Simulation summary

r2SCAN ΔSCF on r2SCAN+rVV10 geometries predicts that a Si atom (bonded to 3 C and N) of intact adsorbed SiMe3(NMe2) on dehydrated a-SiO2 (strained, exposed Si sites, 1.4 free OH nm⁻²) (surface concentration Γ = 0.69 nm⁻²) (remark: its lab check passed, but had no case like this; one small patch, and a learned potential made the glass; the surface is metastable, as it has a lower form) has a binding energy Eb of the silicon 2p3/2 level with respect to the vacuum level of the surface without adsorbates (calibrated to one measured line) of 107.09 eV, a Si 2p3/2 core-level shift with respect to the substrate line of -1.72 eV, an initial-state part of BE(Si 2p3/2) − BE(substrate Si 2p3/2) of -1.28 eV and a screening component of the substrate-referenced silicon 2p3/2 binding-energy shift of -0.44 eV.